{"compound": "NaYF₄ (sodium yttrium fluoride)", "space_group": "P4/mmm", "method": "HSE", "calculated E_g [eV]": 9.21}
{"compound": "La₂CuPtO₆", "space_group": "P2₁/m", "method": "r2SCAN+U", "calculated E_g [eV]": 1.18}
{"compound": "ScNb2Rh9", "space_group": "P4/mmm", "method": "r²SCAN", "calculated E_g [eV]": 0.00}
{"compound": "Mg5GaSn4", "space_group": "P4/mmm", "method": "r²SCAN", "calculated E_g [eV]": 0.00}